Ba3Al4O9 [R-3m] was studied in r2SCAN, where its formation energy equals -3.04 eV per atom.
Within PBEsol, RbMgSbCl6 [P312] is found to have a lowest optical phonon at the zone centre (negative if imaginary) of 31.21 cm⁻¹, a mean electronic relative permittivity of 3.045, a long-wavelength refractive index (mean over directions) of 1.745 and a birefringence (extraordinary less ordinary index) of -0.168.